When the product complex of the gas-phase protolysis MoH2(EtCp)2 + N2H4 → MoH2(NH2NH)(EtCp) + EtCpH (singlet; EtCpH: 1-ethylcyclopentadiene) is calculated with ωB97X-D3(BJ), the molybdenum–carbon distance for the bond that the reaction cleaves is 2.31 Å, the molybdenum-carbon bond order from Mayer analysis for the bond that the reaction breaks is 1.25, the hydrogen–nitrogen distance for the bond that the reaction cleaves is 2.58 Å, the hydrogen-nitrogen bond order from Mayer analysis for the bond that the reaction breaks is 0.00, the r_Mo–N (bond formed during the reaction) is 2.07 Å and the Mayer bond index of the Mo-N bond that the reaction creates is 1.41.